crystal  space group  method  energy above hull [meV/atom]  cohesive energy [eV/atom]  density [g/cm³]  formation energy with spin-orbit coupling [eV/atom]
Eu2YbSbO6  P21/c, #14  r²SCAN  6  5.47  8.36  -2.876